First-principles data

Calculations on dihafnium nitride (10$\bar{1}$0) (space group P$\bar{3}$m1) (11.1 Å thin film) with r²SCAN yield an E$_{vac}$ − E$_F$ of 3.69 eV.
With HSE, we obtain for a film with its surfaces parallel to the (100) planes of Ta$_2$WTiC$_4$ (thickness of about 9 Å, with substitution of the outermost Ti by V) an E$_{vac}$ − E$_F$ of 3.71 eV.